Computed values

Within rev-vdW-DF2, HCN adsorbed on the Hf/N termination of HfN(100) (remark: the program warned about an electronic state) is found to have a ΔZPVE on adsorption of 0.05 eV, a net adsorbate charge (Bader partitioning of the electron density) of -1.08 e, an adsorbate-induced work function change, one adsorbate per 1.03 nm² of 0.27 eV and a highest-frequency harmonic mode of the adsorbate of 2874 cm-1.
The vacancy-H pair (Va_Si–H_i) in silicon (spin magnetic moments of 0 and 1 μB in charge states +1 and 0, respectively) was studied in DFT-HSE06, where its mass-weighted displacement ΔQ between charge states +1 and 0 equals 1.87 amu^½ Å and its peak atomic displacement for the +1/0 charge-state pair equals 0.21 Å.
the aqueous cleavage of the Si-O bond of Si(OH)3-OSiH3 (a cluster model of SiO2) by F⁻ (6 further explicit waters, etchant at 1 mol/L, associative path) was studied in r²SCAN-D4/SMD//B3LYP-D4 (remark: this method missed its lab check), where its ΔG(separated reactants → reactant complex) at 25 °C equals -6.8 kJ/mol, its Gibbs free energy of the first transition state (Si-F bond formation) relative to the separated reactants at 25 °C equals 30.0 kJ/mol, its ΔG_IM relative to the sum of the isolated reactants (adduct intermediate, T = 25 °C) equals 10.0 kJ/mol, its Gibbs energy at 25 °C of the second transition state, where the silicon–oxygen bond breaks, referenced to infinitely separated reactants equals 49.2 kJ/mol and its G(product complex) − G(separated reactants) at 25 °C equals 9.3 kJ/mol.
the reaction CF3I(g) + e⁻ → CF3(g) + I⁻(g) was studied in ωB97M-V//ωB97X-D3(BJ) (remark: not checked against measurements), where its 0 K thermochemical limit for the reaction equals -0.66 eV.
gaseous CO(OH)2⁺ (doublet, cation of: carbonic acid) was studied in ωB97X-D3(BJ), where its shortest C–O bond length equals 1.268 Å, its longest C–O bond length equals 1.290 Å and its O–H bond length equals 0.978 Å.
the (10-10) tantalum disilicide surface (space group P6422) (outer planes as cut: Si2/Ta/Si2/Si at depths of 0.0/0.7/1.3/2.0 Å) was studied in rev-vdW-DF2 (remark: not checked against measurements), where its work function Φ equals 4.8 eV. As measured, TaSi2 (P6222) has a work function of 4.71 eV (298 K).
Within transition-state theory on optB88-vdW//r²SCAN+rVV10, the reaction [C6H5N]H* + AlEt3 → [C6H5N]AlEt2* + C2H6 (AlEt3 = triethylaluminium) at a full inhibitor layer of aniline (bound by aniline → C6H6N* + ½ H2; 2.6 per nm²) on pristine Mo(110) (1.54 nm² supercell, gas pressure 10 Pa) (remark: not checked against measurements; with estimated vibrations) is found to have an Arrhenius activation energy of the reaction from the adsorbed state at 250 °C of 1.19 eV, a decadic logarithm of the rate coefficient in s⁻¹ for reaction out of the adsorbed state at 250 °C of 1.6, a base-10 logarithm of the reverse rate coefficient in s⁻¹ at 250 °C of -2.1, a −k_B d ln k_des/d(1/T) of the gaseous product at 250 °C of 0.39 eV, a lg(k_des/s⁻¹) for gaseous product desorption, T = 250 °C of 11.5 and a log10 of the reaction probability at 250 °C of -6.7.
The removal of one surface atom as Ni(g) on initially bare NiSi(010), in the setting Pnma, whose b is the shortest axis, after adsorbing 10.6 H per nm² (1.13 nm² cell) was studied in rev-vdW-DF2//r²SCAN+rVV10 (remark: not checked against measurements; a rebuilt layer, which a real surface needn't reach; an upper bound; the starting surface has a lower form), where its lowest removal energy found among the sites, with any ligands supplied by the surface equals 5.69 eV.
The reaction Ga* + F* + HCOOH(g) → Ga(HCOO)* + HF(g) at a top Ga atom (originally bonded to 5 F) on (01-12) GaF3 at the fivefold site (cell area 2.01 nm²) was studied in ωB97M-V//r²SCAN+rVV10 (remark: not checked against measurements), where its reaction energy of the ligand uptake step equals -1.15 eV.
The removal of one surface atom as H2O(g) on hydroxylated bixbyite In2O3(111) (3.4 bridging OH/nm²) after adsorption of 2.3 HF/nm² (cell area 1.78 nm²) was studied in r²SCAN+rVV10 (remark: not checked against measurements; a rebuilt layer, which a real surface needn't reach; an upper bound), where its lowest removal energy found among the sites, with any ligands supplied by the surface equals 1.38 eV.
the bond scission of adsorbed Ir(CH2CHCH2)3 that gives Ir(CH2CHCH2)2(CH2CCH2)* and H* on iridium (211) was studied in harmonic transition-state theory on optB88-vdW//rev-vdW-DF2 (remark: the same calculation in rev-vdW-DF2 missed its lab check on barriers), where its log10 of the forward rate constant in s⁻¹ at 200 °C equals 0.1, its log10 of the forward rate constant in s⁻¹ at 300 °C equals 2.3, its log10 of the forward rate constant in s⁻¹ at 400 °C equals 3.9, its log10 of the reverse rate coefficient in s⁻¹ per surface site at 300 °C, for unit coverages of the reacting species equals -6.3 and its log10 of the fraction of gas-phase collisions with the surface that lead to reaction at 300 °C equals 0.0.
Within scalar-relativistic r²SCAN, the Cr–W pair (neutral atoms, isolated) (lowest-lying state found, classical elastic scattering, repulsive part of the interaction, W initially at rest, vs. Cr lab kinetic energy) (remark: not checked against measurements) is found to have a nuclear stopping cross-section ε_n at an incident energy of 128 eV of 168 eV Å², a nuclear stopping cross-section ε_n at an incident energy of 385 eV of 338 eV Å², a nuclear stopping cross-section ε_n at an incident energy of 1283 eV of 664 eV Å² and a nuclear stopping cross-section ε_n at an incident energy of 3849 eV of 1090 eV Å².
The reaction SiH4(g) + Cl* → SiH3* + HCl(g) (exchange with a surface group; the two bonds swap partners) at a surface Ge atom next to Ge on chlorine-passivated silicon (001) surface with 2×1 periodicity (surface supercell of 2.36 nm²) was studied in r²SCAN+rVV10, where its zero-point correction to E_ads before reaction equals 0.03 eV.
Within PBEsol (partly with r²SCAN force constants) + T-matrix and Boltzmann transport, a Ge-on-Al substitution (GeAl) in aluminum arsenide (N_defect = 1e20 cm^-3, charge state +1, free-carrier scattering omitted) (remark: the same calculation in r2SCAN missed its lab check on dopants that give free carriers) is found to have a κ_L (300 K, defect mass perturbation only) of 49.9 W m⁻¹ K⁻¹.
Al3NiY (space group Pnma) (r2SCAN-relaxed structure, b < a < c) was studied in r²SCAN + SOC, where its ballistic-limit conductance per cross-sectional area, current crossing the (001) plane equals 0.226 ×10¹⁵ S/m², its ballistic-limit conductance per cross-sectional area, current crossing the (100) plane equals 0.278 ×10¹⁵ S/m², its ballistic-limit conductance per cross-sectional area, current crossing the (010) plane equals 0.594 ×10¹⁵ S/m², its ballistic-limit conductance per cross-sectional area, current crossing the (110) plane equals 0.546 ×10¹⁵ S/m², its ballistic-limit conductance per cross-sectional area, current crossing the (101) plane equals 0.272 ×10¹⁵ S/m² and its ballistic-limit conductance per cross-sectional area, current crossing the (011) plane equals 0.563 ×10¹⁵ S/m².
Within r²SCAN + defect scattering theory, a Hf-on-Al substitution (HfAl) in scandium trialuminide (space group Pm-3m) (remark: not checked against measurements) is found to have a dρ_0/dc (c → 0) of 29.5 μΩ cm per at.%.
Within HSE06 on r²SCAN geometries, 4H-SiC (P63mc) with N on 2.08% of the C sites (1.0×10²¹ cm⁻³) (periodic array of neutral dopants, site beside 4 Si (quasi-cubic), at the undoped r2SCAN lattice, site symmetry 3m, no spin-orbit coupling) (remark: not checked against measurements; another form is close in energy, and other methods may prefer it) is found to have a VBM energy of the doped crystal relative to the pristine VBM, after alignment at the host cores of -0.045 eV, a VBM spectral weight of 98 %, a VBM weight on N of 0.7 %, a dopant-induced CB edge shift (host-core reference) of -0.110 eV, a fraction of spectral weight preserved at the conduction band edge of 99 % and a percentage contribution of nitrogen to the conduction band minimum (CBM) of 1.9 %.
Within ωB97M-V//ωB97X-D3(BJ), the gas-phase dissociative ionization e⁻ + TaF5(thf) → TaF5 + THF⁺ + 2 e⁻ (thf: tetrahydrofuran) (remark: not checked against measurements) is found to have a 0 K thermochemical limit for the reaction of 10.56 eV.
Within HSE06 ΔSCF on r²SCAN geometries, an O atom (neighbours Zn at 1.96 Å (which has 4 O), Zn at 2.02 Å (4 O), Zn at 2.06 Å (4 O), In at 2.22 Å (5 O)) in a-InGaZnO4 (cooling rate 270 K/ps) (melt-quench model no. 6, without defects) (remark: not checked against measurements; a learned potential made the glass) is found to have an O 1s XPS binding energy shift vs. the mean over O atoms in the defect-free film of 0.14 eV.
the gas-phase dissociative ionization e⁻ + AlCl3(NMe3) → AlCl2(NMe3) + Cl⁺ + 2 e⁻ was studied in ωB97M-V//ωB97X-D3(BJ) (remark: not checked against measurements), where its 0 K thermochemical limit for the reaction equals 18.52 eV.
Ga substituting for Al at a c-type threading screw dislocation (TSD) in aluminum nitride (space group P63mc) (pure screw, b = [0001] along its own line, minimum-energy core found, single defect in a cell 10.0 Å long along the line) was studied in HSE06 on r²SCAN geometries (remark: the same calculation in r2SCAN missed its lab check in Si), where its segregation energy to the dislocation for charge state 0, sign chosen so that positive means attraction equals 0.27 eV.
the gas-phase ion-pair formation e⁻ + n-C5H12 → nPr⁺ (rearranged) + C2H5⁻ + e⁻ (parent molecule: pentane) was studied in r²SCAN-D4//ωB97X-D3(BJ) (remark: not checked against measurements), where its 0 K thermochemical limit for the reaction equals 10.99 eV.
1-hexyne adsorbed on a-HfO2 with a surface OH coverage of 6.7 per nm² (supercell area of 1.19 nm²) was studied in ωB97M-V//r²SCAN+rVV10 (remark: not checked against measurements; one patch of a glass that a learned potential made), where its adsorption energy for molecular (undissociated) adsorption, negative if favourable equals -1.05 eV.
one copper atom adsorbed on a 1T-phase PtSe2 monolayer was studied in r²SCAN+rVV10 (remark: this method missed its lab check on barriers; may depend on the cell and k-mesh), where its lowest hopping diffusion barrier equals 0.191 eV.
Within HISS, a Cd-on-Si substitution (CdSi) in β-silicon nitride (space group P63/m) (spin magnetic moments of 1 and 0 μB in charge states -1 and -2, respectively) is found to have a mass-weighted displacement ΔQ between charge states -1 and -2 of 1.41 amu^½ Å and a peak atomic displacement for the -1/-2 charge-state pair of 0.10 Å.
An O atom (bonded to 4 In; 2.35 Å from the defect) at interstitial H (charge -1; as H on metal; nearest metals In at 1.8 Å, In at 2.0 Å, In at 2.8 Å, In at 3.0 Å and In at 3.4 Å) in a-In–Ga–Zn–O with cation ratio In:Ga:Zn = 3:1:2 was studied in DFT-r2SCAN (remark: such values missed their lab check; a learned potential made the glass; usually not the lowest form at this charge; includes a lasting rearrangement of the glass), where its ¹⁷O quadrupole coupling constant (C_Q) equals 0.16 MHz and its electric field gradient asymmetry parameter equals 0.88.
an O vacancy with added H near the interface of amorphous Al2O3 on amorphous InGaZnO4 (0.2 Å into the amorphous InGaZnO4 from interface 1) was studied in HISS (remark: one site in one model; not checked against measurements), where its detachment energy of hydrogen as a free atom, with the charge state staying at +1 equals 3.63 eV and its binding energy E_b referenced to an isolated H atom, positive for a bound state, for the Fermi level at the conduction band minimum of amorphous InGaZnO4 equals 2.78 eV.
Within r²SCAN+rVV10, a free-standing (110)-cut membrane of rutile-structured TiO2 (P42/mnm) comprising 4 cationic layers (2 added O per 38 Å² on each face, bound as peroxide, 2×1 supercell) (remark: not checked against measurements; the k-mesh can miss a band edge) is found to have an average ionization potential of the two surfaces of 7.98 eV, a χ (mean of both faces) of 5.48 eV and a calculated energy gap (counting any surface states) of 2.5 eV.
Within DFT-r2SCAN, an O atom (bonded to 3 In; 3.65 Å from the defect) at an O vacancy (charge +2; the missing O was bonded to 4 In; nearest metals In at 2.1 Å, In at 2.3 Å, In at 2.6 Å, In at 2.7 Å and Zn at 3.0 Å) in amorphous In-Zn oxide (In:Zn = 1:1) (remark: not checked against measurements; a learned potential made the glass; includes a lasting rearrangement of the glass; without the cell's charged background, about 0.2 eV higher per unit of positive charge; with the core hole its sign may differ) is found to have an initial-state O 1s core-level binding energy shift relative to the O average in the defect-free film of -0.09 eV and an initial-state ΔBE(O 1s) vs. the same atom without the defect of -0.05 eV.
Hf(NMe2)4 adsorbed on Ge(100)-(2×1), with one OH and one H on each dimer, and every OH on the same side of the row (coverage 0.78 per nm², reacted: HfC8H26N4O (with H2O from the surface, on Ge and O)) was studied in RPBE-D3//r²SCAN+rVV10 (remark: not checked against measurements; other products may be lower), where its energy change on reactive adsorption of the gas-phase molecule (negative if exothermic) equals -2.25 eV.
Within HSE06 on r²SCAN geometries, a Ga atom (bonded to 4 O; to 5 O without the defect; 3.73 Å from the defect) at an O vacancy (charge 0; the missing O was bonded to 3 In and 1 Zn; nearest metals In at 1.9 Å, In at 2.0 Å, In at 2.4 Å, Zn at 2.7 Å and Ga at 3.6 Å) in a-In–Ga–Zn–O with cation ratio In:Ga:Zn = 4:1:1 (remark: such values missed their lab check; a learned potential made the glass; it may ionize in a larger cell) is found to have a ⁷¹Ga quadrupolar coupling constant C_Q of -22.4 MHz.
Within ωB97M-V//r²SCAN+rVV10, the reaction NH2* + H* → NH3(g) (recombinative desorption) at two neighbouring top atoms (Sc-NH2 and Ga-H) on otherwise H-covered GaN(0001) (H on three top atoms in four, 1.05 nm² cell) (remark: not checked against measurements; the surface rearranged as it relaxed) is found to have a reaction energy to the separated products of 3.34 eV, a reaction energy ΔE before by-product desorption, products adsorbed of 1.72 eV and a desorption energy of the gaseous product of 1.62 eV.